{"compound": "tetragonal Cs2US4", "space_group": "I4/mmm, No. 139", "method": "HSE06", "ΔH_f [eV/atom]": -1.46}
{"compound": "Ruddlesden–Popper Sr3V2O7", "method": "CHGNet 0.3.0 (machine-learned potential)", "mean atomic volume [Å³ per atom]": 13.0}
{"compound": "Sn7Si", "space_group": "P-4m2", "method": "SevenNet-0 (machine-learned potential)", "ΔH_f [eV/atom]": 0.07}
{"compound": "Pt5SSe8Te", "space_group": "P3m1", "system": "+2.25% biaxial strain in the (0001) plane", "method": "GFN1-xTB (tight binding)", "mean density of states in a window of roughly ±0.4 eV centred on E_F [states/eV per atom]": 0.354}
{"compound": "monoclinic ordered ZnGa0.5Al0.5", "space_group": "C2/m, No. 12", "system": "-2.4% isotropic strain within the (001) plane", "method": "r2SCAN", "remark": "doubtful", "strain energy per atom [meV atom⁻¹]": 10.76}
{"compound": "Li2GeSe3", "space_group": "Imm2", "method": "PBEsol", "mean atomic volume [Å³ per atom]": 23.2}
{"compound": "W2O5", "space_group": "C2/c", "system": "-2% biaxial strain in the (001) plane", "method": "HSE06", "mean atomic volume [Å³ per atom]": 11.4}
{"compound": "Fe6Al2N", "space_group": "P4/mmm", "method": "PBEsol", "spin polarization P close to the Fermi level [%]": -27.87, "max. atomic spin moment m_s [Bohr magnetons]": 2.207, "magnetocrystalline anisotropy per atom (positive favours an easy axis over an easy plane) [meV atom⁻¹]": -0.016, "magnetocrystalline anisotropy energy density (positive for an easy axis) [MJ/m³]": -0.238, "orbital contribution to the magnetic moment of the most magnetic element [Bohr magnetons]": 0.037}